Simulation summary

Cl on O's site next to Ta on Zr's site in monoclinic ZrO2 (P21/c) (charge +1, spin 1/2, on the O site with 3 Zr at a mean 2.09 Å, about C1 symmetry, nucleus: Zr with 7 O at 2.04 to 2.32 Å, 4.0 Å from the atom with the most spin) was studied in DD-PBE0 on HSE06 geometries (remark: hardly checked against measurements for such a metal; the isotropic part lacks core polarization), where its Zr-91 spin-dipolar hyperfine constant A_dip (A∥ = A_iso + 2A_dip) equals 0.65 MHz.